First-principles data

Formula, Symmetry, Theory, Remark, E_f [eV/atom], experimental value
orthorhombic La3 Pb7, Cmmm, DFT-r2SCAN, -, -0.60, -
triclinic C5H6N2O5, P-1, OFR2, doubtful: it includes the strain energy of another functional's geometry, -0.65, -
hexagonal Mg2 O5 Sc2, P6_3/mmc, SCAN, -, -3.41, -
tetragonal Co2 Ga3, P-4c2, DFT-PBEsol, -, -0.18, -
rhombohedral As4 Ga3 In4 Sb3, R3m, SG4, doubtful: it includes the strain energy of another functional's geometry, -0.12, -
rhombohedral Sn3 Te4 Zn1, R-3m, DFT-PBEsol, -, -0.24, -
orthorhombic Al1 Co2 Nb1 Ru4, Pmm2, SevenNet-0 (machine-learned potential), doubtful: it relaxed to a cell whose proportions differ from the given one's by over 8%, -0.14, -
rhombohedral Au1 Cu1 Sn6, R-3, DFT-HSE06, -, 0.07, -
cubic Cl6 Nb1 Rb2, Fm-3m, BEEF-vdW, -, -1.79, formation enthalpy = -1619 kJ/mol
rhombohedral Ag5 Ti2, R-3m, MACE-MPA-0 (machine-learned potential), -, 0.02, -
cubic silicon disulfide (SiS2), Pa-3, HSE06+D3(BJ), doubtful: it includes the strain energy of another functional's geometry, -0.38, SiS2 (Ibam): formation enthalpy = -250.6 kJ/mol (298 K)
Se7O6F30, R-3, DFT (LDA), doubtful: it includes the strain energy of another functional's geometry, -1.59, -
tetragonal Ge1 Ta1 Ti1, P4/nmm, DFT-r2SCAN, -, -0.49, -
monoclinic Na2 Te5, C2/m, DFT-r2SCAN, -, -0.47, -
Au3AgIn3Bi2, C2221, BLYP, doubtful: it includes the strain energy of another functional's geometry, 0.01, -
FeZn2Al6, P-62m, PET-OMat-S (machine-learned potential), -, -0.12, -
monoclinic C20H12N4S4, C2/c, r2SCAN+D3(BJ)-ATM, -, 0.01, -
ZrSPo, Pnma, HSE06+D3(BJ), -, -1.31, -
LaAu2, Cmmm, DFT-PBEsol, -, -0.78, -
PbHg2Se2Te, Immm, PBEsol+D3(BJ), doubtful: it includes the strain energy of another functional's geometry, -0.15, -
tetragonal As3 Ca7 O2, I4/mmm, MACE-MPA-0 (machine-learned potential), -, -1.76, -
BePb2SnTe4, P2/m, DFT-HSE06, doubtful: it includes the strain energy of another functional's geometry, -0.19, -
hexagonal Au1 Ga1 Sc1, P-6m2, SCAN, doubtful: it includes the strain energy of another functional's geometry, -0.97, -
monoclinic Ag1 Al1 Cd1 Te3, Cm, DFT-r2SCAN, -, -0.46, -